{"compound": "InGaZnO4 (amorphous)", "system": "O atom (of a hydroxyl; neighbours Ga at 1.85 Å (which has 4 O), Ga at 2.01 Å (6 O); H at 1.006 Å; 1.01 Å from the defect) at interstitial H (charge -1; as a hydroxyl; nearest metals Ga at 2.2 Å, Ga at 2.5 Å, Ga at 2.7 Å, Zn at 2.8 Å and In at 3.0 Å)", "method": "LAK on r2SCAN geometries", "remark": "such values missed their lab check; a learned potential made the glass; metals trap two of the electrons, and in HSE06 such forms are almost never as stable as charge +1; includes a lasting rearrangement of the glass", "¹⁷O C_Q [MHz]": 5.54, "asymmetry η_Q of the quadrupole coupling tensor": 0.26}